Calculated properties

crystal & system & functional & substitution energy [eV] \\
\hline
chalcopyrite cadmium tin arsenide & Cu$_{\mathrm{Cd}}$, 1 out of 8 & SCAN+rVV10 & 0.79 \\